Calculated properties

monoclinic Na$_{3}$PuV$_{2}$Se$_{6}$ [C2/m, No. 12]; DFT (r2SCAN); effective density of states for holes at T = 300 K: 2.3e+20 per cm³; VB1–VB2 splitting in the spin channel of the VBM: 0.10 eV; ΔE to VB top of opposite spin: 0.78 eV
Gd5Lu3O12 [I212121]; DFT (r2SCAN); effective density of states for holes at T = 300 K: 2.5e+20 per cm³; VB1–VB2 splitting in the spin channel of the VBM: 0.00 eV; ΔE to VB top of opposite spin: 0.09 eV
trigonal BaIrTeO$_{6}$ [P312, No. 149]; DFT (r2SCAN); effective density of states for holes at T = 300 K: 2.9e+20 per cm³; VB1–VB2 splitting in the spin channel of the VBM: 0.00 eV; ΔE to VB top of opposite spin: 0.22 eV
hexagonal CsEuO$_{2}$ [P6$_{3}$/mmc, No. 194]; DFT (r2SCAN); effective density of states for holes at T = 300 K: 2.5e+20 per cm³; VB1–VB2 splitting in the spin channel of the VBM: 0.00 eV; ΔE to VB top of opposite spin: 1.30 eV
monoclinic SmCoB$_{5}$O$_{10}$ [P2$_{1}$/c, No. 14]; r2SCAN+U; effective density of states for holes at T = 300 K: 7.7e+20 per cm³; VB1–VB2 splitting in the spin channel of the VBM: 0.00 eV; ΔE to VB top of opposite spin: 0.21 eV
monoclinic CsCeVS$_{4}$ [P2$_{1}$/m, No. 11]; r2SCAN+rVV10; effective density of states for holes at T = 300 K: 3.2e+20 per cm³; VB1–VB2 splitting in the spin channel of the VBM: 0.00 eV; ΔE to VB top of opposite spin: 1.73 eV
monoclinic BaSrVS$_{4}$ [P2$_{1}$/m, No. 11]; r2SCAN+rVV10; effective density of states for holes at T = 300 K: 2e+20 per cm³; VB1–VB2 splitting in the spin channel of the VBM: 0.01 eV; ΔE to VB top of opposite spin: 1.54 eV
monoclinic Na$_{4}$NiRhO$_{6}$ [C2, No. 5]; r2SCAN+U; effective density of states for holes at T = 300 K: 4.6e+20 per cm³; VB1–VB2 splitting in the spin channel of the VBM: 0.10 eV; ΔE to VB top of opposite spin: 0.22 eV
Ni2Mn3W(PO4)6 [P1]; r2SCAN+U; effective density of states for holes at T = 300 K: 6.6e+20 per cm³; VB1–VB2 splitting in the spin channel of the VBM: 0.05 eV; ΔE to VB top of opposite spin: 1.69 eV
monoclinic Rb$_{2}$PmUTe$_{4}$ [P2/m, No. 10]; r2SCAN+rVV10; effective density of states for holes at T = 300 K: 1.6e+20 per cm³; VB1–VB2 splitting in the spin channel of the VBM: 0.04 eV; ΔE to VB top of opposite spin: 1.40 eV
monoclinic Ni$_{3}$Se$_{4}$O$_{10}$Cl$_{2}$ [C2/m, No. 12]; r2SCAN+U; effective density of states for holes at T = 300 K: 5.1e+19 per cm³; VB1–VB2 splitting in the spin channel of the VBM: 0.13 eV; ΔE to VB top of opposite spin: 0.16 eV
Cs2U3S8 [C2/m]; r2SCAN+rVV10; effective density of states for holes at T = 300 K: 1.3e+20 per cm³; VB1–VB2 splitting in the spin channel of the VBM: 0.44 eV; ΔE to VB top of opposite spin: 0.75 eV
RbNa2VCl6 [R3]; r2SCAN+U+rVV10; effective density of states for holes at T = 300 K: 7.8e+20 per cm³; VB1–VB2 splitting in the spin channel of the VBM: 0.01 eV; ΔE to VB top of opposite spin: 0.93 eV
Ba2EuSbO6 [Fm-3m]; DFT (r2SCAN); effective density of states for holes at T = 300 K: 1.6e+20 per cm³; VB1–VB2 splitting in the spin channel of the VBM: 0.00 eV; ΔE to VB top of opposite spin: 0.65 eV
triclinic Cr$_{4}$OF$_{11}$ [P1, No. 1]; r2SCAN+U; effective density of states for holes at T = 300 K: 1.4e+21 per cm³; VB1–VB2 splitting in the spin channel of the VBM: 0.22 eV; ΔE to VB top of opposite spin: 2.05 eV
rhombohedral Ni(ClO$_{4}$)$_{2}$ (nickel perchlorate) [R-3, No. 148]; r2SCAN+rVV10; effective density of states for holes at T = 300 K: 3.4e+21 per cm³; VB1–VB2 splitting in the spin channel of the VBM: 0.17 eV; ΔE to VB top of opposite spin: 0.12 eV
LaCoB5O10 [P21/c]; r2SCAN+U; effective density of states for holes at T = 300 K: 1e+21 per cm³; VB1–VB2 splitting in the spin channel of the VBM: 0.00 eV; ΔE to VB top of opposite spin: 0.18 eV
monoclinic Li$_{2}$SrPuCl$_{8}$ [P2/m, No. 10]; r2SCAN+rVV10; effective density of states for holes at T = 300 K: 2e+20 per cm³; VB1–VB2 splitting in the spin channel of the VBM: 0.18 eV; ΔE to VB top of opposite spin: 0.30 eV
tetragonal Li$_{6}$CrO$_{5}$Br [I-4m2, No. 119]; r2SCAN+U; effective density of states for holes at T = 300 K: 9.4e+20 per cm³; VB1–VB2 splitting in the spin channel of the VBM: 1.49 eV; ΔE to VB top of opposite spin: 1.57 eV
rhombohedral CsNaV$_{2}$Cl$_{8}$ [R-3, No. 148]; r2SCAN+U+rVV10; effective density of states for holes at T = 300 K: 9.5e+20 per cm³; VB1–VB2 splitting in the spin channel of the VBM: 0.00 eV; ΔE to VB top of opposite spin: 1.67 eV
Eu2SF2 [P-3m1]; DFT (r2SCAN); effective density of states for holes at T = 300 K: 2.7e+21 per cm³; VB1–VB2 splitting in the spin channel of the VBM: 0.00 eV
Na4CuO3 [Cc]; DFT (r2SCAN); effective density of states for holes at T = 300 K: 4.7e+20 per cm³; VB1–VB2 splitting in the spin channel of the VBM: 0.00 eV; ΔE to VB top of opposite spin: 0.12 eV
triclinic FeV$_{5}$(PO$_{4}$)$_{6}$ [P1, No. 1]; r2SCAN+U; effective density of states for holes at T = 300 K: 9.9e+20 per cm³; VB1–VB2 splitting in the spin channel of the VBM: 0.06 eV; ΔE to VB top of opposite spin: 0.08 eV
monoclinic Cd$_{2}$AuPuO$_{6}$ [C2/m, No. 12]; DFT (r2SCAN); effective density of states for holes at T = 300 K: 7.1e+19 per cm³; VB1–VB2 splitting in the spin channel of the VBM: 0.44 eV; ΔE to VB top of opposite spin: 0.96 eV
Eu2AtBr3 [P63mc]; r2SCAN+rVV10; effective density of states for holes at T = 300 K: 1e+21 per cm³; VB1–VB2 splitting in the spin channel of the VBM: 0.00 eV; ΔE to VB top of opposite spin: 2.46 eV
triclinic Ba$_{6}$Co$_{5}$O$_{15}$ [P1, No. 1]; r2SCAN+U; effective density of states for holes at T = 300 K: 1.5e+20 per cm³; VB1–VB2 splitting in the spin channel of the VBM: 0.08 eV; ΔE to VB top of opposite spin: 0.07 eV
RbBiNiBr6 [P312]; r2SCAN+U+rVV10; effective density of states for holes at T = 300 K: 1.1e+21 per cm³; VB1–VB2 splitting in the spin channel of the VBM: 0.19 eV; ΔE to VB top of opposite spin: 0.04 eV
Cs2EuSnCl6 [Fm-3m]; r2SCAN+rVV10; effective density of states for holes at T = 300 K: 2.8e+21 per cm³; VB1–VB2 splitting in the spin channel of the VBM: 0.00 eV; ΔE to VB top of opposite spin: 2.63 eV
rhombohedral KPuO$_{2}$ [R-3m, No. 166]; DFT (r2SCAN); effective density of states for holes at T = 300 K: 4.5e+19 per cm³; VB1–VB2 splitting in the spin channel of the VBM: 0.49 eV
cubic Fr$_{2}$KGdAt$_{6}$ [Fm-3m, No. 225]; r2SCAN+rVV10; effective density of states for holes at T = 300 K: 2.7e+20 per cm³; VB1–VB2 splitting in the spin channel of the VBM: 0.00 eV; ΔE to VB top of opposite spin: 0.01 eV
triclinic CaLa$_{9}$Cr$_{5}$Ti$_{5}$O$_{30}$ [P1, No. 1]; r2SCAN+U; effective density of states for holes at T = 300 K: 2.8e+20 per cm³; VB1–VB2 splitting in the spin channel of the VBM: 0.03 eV; ΔE to VB top of opposite spin: 0.02 eV
monoclinic CsV$_{3}$[BP$_{2}$O$_{8}$(OH)$_{2}$]$_{2}$·2H$_{2}$O [C2/m, No. 12]; r2SCAN+U; effective density of states for holes at T = 300 K: 5.6e+20 per cm³; VB1–VB2 splitting in the spin channel of the VBM: 0.00 eV; ΔE to VB top of opposite spin: 1.92 eV